DFT results

At the PBEsol level, the (1 0 0) facet of monoclinic InSc₅N₆ [C2/m] (t_film = 9.5 Å) shows an avg. NN distance rNN of 2.119 Å, a slab thickness between the outermost nuclei of 8.010 Å and a shortest interatomic contact of 2.091 Å. According to rev-vdW-DF2, a P-for-S substitution (P_S) in trigonal MoWSTe₃ [P3m1] (sublattice concentration 1/4) has a lattice parameter a of 3.450 Å, a c of 13.50 Å, a mean dopant–neighbour distance over the 3 closest atoms of 2.445 Å and an atomic volume change ΔΩ/Ω0 of -0.416 %. At the PBE+D3(BJ) level, InGaSSe [P-3m1] shows a theoretical band gap Eg of 0.6 eV. According to rev-vdW-DF2, tetragonal Ta₂Te [P4/nmm] has an electronic DOS in a window of about ±0.2 eV centered on the Fermi energy of 0.689 states/eV per atom. According to r²SCAN, the (1 0 0) facet of monoclinic CoCuSr₄N₄ [C2/m] (t_film = 12.4 Å) has an E_vac − E_CBM of 1.7 eV. According to PBEsol, a Sb-for-W substitution (Sb_W) in tetragonal WSiO₄ [I4̄m2] (sublattice concentration 1/4) has a theoretical HOMO-LUMO gap of 0.199 eV. At the PBE level, the (1 1 0) facet of rutile MgF₂ [P4₂/mnm] (t_film = 6.5 Å) shows an E_vac − E_CBM of 3.0 eV. At the r²SCAN level, tetragonal ReAgO₄ [I4₁/a] shows a theoretical band gap Eg of 2.5 eV.